First-principles data

zinc indium telluride [I$\bar{4}$] by AMSET without the carriers' screening of phonons (r2SCAN's bands fitted to HSE06's, with spin-orbit coupling) → thermoelectric power from AMSET for 10¹⁹ electrons/cm³ at 600 K -245 μV/K, intrinsic electron–polar-phonon scattering rate at 600 K 57.4 per ps, relative contribution of polar optical phonons to electron scattering in the pure crystal at 600 K 91 %, electrical conductivity at an electron concentration of 10¹⁹ cm⁻³ and 600 K (AMSET) 135 S/cm
Cu$_{2}$S$_{2}$Se$_{2}$SiZn [Pc] by r2SCAN → shear modulus 35 GPa, Young's modulus (Y) 91 GPa
HfTiSb [Pnma] by r2SCAN → maximum on-site magnetic moment 0.56 μ_B, spontaneous magnetization 0.00 T, unsigned degree of spin polarisation at E$_{F}$ 0.00 %, min(E$_{non}$-FM) − E$_{FM}$ -6 meV per magnetic atom
sodium copper hafnium sulfide Na$_{2}$Cu$_{2}$HfS$_{4}$ [C2/m] by r2SCAN+rVV10 → K$_{0}$ 58 GPa
iron cobalt germanide FeCo$_{3}$Ge [Cmcm] by phonons alone in PBEsol, with the spins held in order, at 300 K → phonon-limited electron mean free path at 300 K 14.8 nm, ρ$_{ph}$(300 K) 9.74 μΩ-cm
Gd3GaO [Pnma] by r2SCAN → K$_{0}$ 81 GPa
radium lutetium oxide Ra$_{3}$Lu$_{4}$O$_{9}$ [R$\bar{3}$] by r2SCAN → atomic volume 16.6 A^3/atom
potassium copper telluride KCu$_{3}$Te$_{3}$ [R$\bar{3}$], (10$\bar{1}$1) surface by r2SCAN → surface energy σ 0.31 J/m^2
scheelite-type CaF$_{4}$Zn by PBEsol → formation energy from the elements -3.12 eV per atom
bismuth iron gallium oxide Bi$_{2}$FeGaO$_{6}$ [R3] by r2SCAN+U → crystal density 8.58 g/cm³, energy relative to competing phases 36 meV per atom
samarium indium sulfide SmInS$_{3}$ [Pmc2$_{1}$] by DD-r2SCANH (remark: 4f levels left out) → difference between the lowest direct and fundamental band gaps (E$_{dir}$ − E$_{g}$) in DD-r2SCANH 0.12 eV
VB2O4 [P21/c], temperature: 300, grain: 50 by Boltzmann equation in r2SCAN+U+rVV10 (remark: without scattering by spins) → κ$_{l}$,avg (300 K, phonon BTE, r2SCAN+U) 7.80 W m-1 K-1, r2SCAN+U BTE phonon thermal conductivity κ$_{ph}$ in the direction of poorest heat conduction at 300 K 5.73 W m-1 K-1, r2SCAN+U Boltzmann-transport phonon thermal conductivity anisotropy factor (highest/lowest direction) at T = 300 K 1.71, mean phonon thermal conductivity κ$_{ph}$ at 300 K and 50 nm grain size calculated using r2SCAN with Hubbard U and van der Waals corrections 4.4 W m-1 K-1